crystal & symmetry & case & functional & result \\
\hline
tetragonal NbSrO₃ & - & (100) surface plane, 5.7 Å slab & r2SCAN meta-GGA & mean nearest-neighbour (NN) spacing 2.038 Å; film thickness (nucleus to nucleus) 4.880 Å; minimum interatomic distance 1.857 Å \\
Y5CuIn4 & P4/mmm & (110) surface, 7.4 Å film & r2SCAN meta-GGA & mean nearest-neighbour (NN) spacing 3.159 Å; film thickness (nucleus to nucleus) 5.100 Å; minimum interatomic distance 2.791 Å \\
Mg-La-Cu compound MgLaCu₂ & P6₃/mmc & (10-10) surface plane, 7.9 Å slab & r2SCAN meta-GGA & mean nearest-neighbour (NN) spacing 2.622 Å; film thickness (nucleus to nucleus) 6.052 Å; minimum interatomic distance 2.414 Å \\
niobium tin selenide Nb₄SnSe₈ & F-43m & (001) surface plane, 5.3 Å slab & r2SCAN meta-GGA & mean nearest-neighbour (NN) spacing 2.566 Å; film thickness (nucleus to nucleus) 3.481 Å; minimum interatomic distance 2.561 Å \\
radium beryllium phosphide RaBe₂P₂ & I4/mmm & (100) surface plane, 9.4 Å slab & HSE06 hybrid DFT & mean nearest-neighbour (NN) spacing 2.382 Å; film thickness (nucleus to nucleus) 7.674 Å; minimum interatomic distance 2.109 Å \\
Ca-Ni-Ga compound CaNi₂Ga₂ & I4/mmm & (100) surface plane, 8.1 Å slab & r2SCAN meta-GGA & mean nearest-neighbour (NN) spacing 2.481 Å; film thickness (nucleus to nucleus) 6.205 Å; minimum interatomic distance 2.293 Å \\
Ca-Ir-Zn compound Ca₂IrZn₆ & P-3m1 & (0001) surface plane, 11.9 Å slab & r2SCAN meta-GGA & mean nearest-neighbour (NN) spacing 2.670 Å; film thickness (nucleus to nucleus) 10.02 Å; minimum interatomic distance 2.530 Å \\
BeZn2Te3 & Imm2 & (100) surface, 6.3 Å film & HSE06 hybrid DFT & mean nearest-neighbour (NN) spacing 2.479 Å; film thickness (nucleus to nucleus) 4.598 Å; minimum interatomic distance 2.366 Å \\
niobium tungsten germanide Nb₄WGe₃ & I4/mcm & (100) surface plane, 10.0 Å slab & r2SCAN meta-GGA & mean nearest-neighbour (NN) spacing 2.626 Å; film thickness (nucleus to nucleus) 9.161 Å; minimum interatomic distance 2.560 Å \\
cadmium zinc oxide CdZn₂O₃ & Cc & (010) surface plane, 15.1 Å slab & HSE06 hybrid DFT & mean nearest-neighbour (NN) spacing 1.980 Å; film thickness (nucleus to nucleus) 13.42 Å; minimum interatomic distance 1.856 Å \\
Sr-Cu compound Sr₂Cu & I4/mmm & (100) surface plane, 9.5 Å slab & r2SCAN meta-GGA & mean nearest-neighbour (NN) spacing 3.170 Å; film thickness (nucleus to nucleus) 7.661 Å; minimum interatomic distance 3.068 Å \\
Ge3C2 & Imm2 & (110) surface, 11.4 Å film & r2SCAN meta-GGA & mean nearest-neighbour (NN) spacing 2.023 Å; film thickness (nucleus to nucleus) 11.56 Å; minimum interatomic distance 1.911 Å \\
Ba-Ca-Ag compound Ba₄CaAg & P4/mmm & (110) surface plane, 11.6 Å slab & r2SCAN meta-GGA & mean nearest-neighbour (NN) spacing 3.717 Å; film thickness (nucleus to nucleus) 9.094 Å; minimum interatomic distance 3.334 Å \\
CsEuS2 & R-3m & (11-20) surface, 8.3 Å film & DFT (PBEsol) & mean nearest-neighbour (NN) spacing 2.875 Å; film thickness (nucleus to nucleus) 6.772 Å; minimum interatomic distance 2.646 Å \\
ThNI (thorium nitride iodide) & P4/nmm & freestanding sheet, 1L & r2SCAN+D3(BJ) & mean nearest-neighbour (NN) spacing 2.740 Å; distance between the outermost atomic planes 6.286 Å; a 4.103 Å \\
Au-Zn compound AuZn₅ & P2₁/m & (010) surface plane, 8.0 Å slab & r2SCAN meta-GGA & mean nearest-neighbour (NN) spacing 2.551 Å; film thickness (nucleus to nucleus) 6.487 Å; minimum interatomic distance 2.523 Å \\